## K3PtAu2 (space group No. 63)
r²SCAN+rVV10, from the optical spectrum results
plasma energy of the free electrons: 4.23 eV

## sodium metavanadate (NaVO3) (space group No. 9)
r²SCAN results
bulk modulus: 65 GPa

## NiPdSb (space group P4/nmm)
PBE results
formation energy: -0.27 eV per atom

## MoMn2B (space group No. 63)
r²SCAN results
largest atomic moment: 2.40 μB
magnetisation: 0.00 T
size of the spin polarisation at Fermi level: 0.0 %
lead of parallel spins over the best other order: -59 meV per magnetic atom

## Th5IrTe4 (space group C2/m)
r²SCAN+rVV10 results
share of sunlight that a flat surface absorbs: 52 %
ratio of the second-greatest to the greatest of the three principal plasma energies: 0.78
mean absorption of a small sphere in water from 400 to 700 nm: 17.7 μm² per μm³

## Rb2GeBr6 (space group No. 225)
r²SCAN results
volume: 32.7 Å³ per atom

## Cu7Sb (space group No. 123)
r²SCAN results
density: 9.13 g/cm³
cohesive energy: 3.66 eV/atom
states at Fermi level: 0.263 per eV per atom

## titanium oxyfluoride (TiOF2) (space group No. 123)
optB86b-vdW results
formation energy: -3.31 eV per atom

## V2GaC (space group P63/mmc)
r²SCAN results
phonon-limited resistivity at 300 K along the best direction in r2SCAN: 17.49 μΩ cm
ratio of the highest to the lowest resistivity by direction in r2SCAN: 2.44
phonon-limited resistivity at 77 K by Ziman's formula in r2SCAN: 1.72 μΩ cm
rise of the phonon-limited resistivity with temperature at 300 K in r2SCAN: 0.44 % per K
Drude lifetime of the electrons at 300 K in r2SCAN: 14.1 fs
plasma energy in r2SCAN: 4.00 eV

## SrIrSi3 (space group No. 107)
PET-OMat results
rise of pressure for each kelvin at fixed volume and 300 K by a learned potential: 2.72 MPa/K

## Ba2OBr2 (space group No. 72)
r²SCAN+rVV10 results
density: 4.83 g/cm³
energy above competing phases: -29 meV/atom
cohesive energy: 4.80 eV/atom

## vacancy-ordered double perovskite rubidium hexachlorotellurate (space group No. 225)
r²SCAN+rVV10 with independent particles and HSE06's gap, where absorption reaches 1 per μm results
remark: by direct transitions alone, 0.28 eV above the indirect gap
photon energy at which absorption reaches 1 per μm: 3.45 eV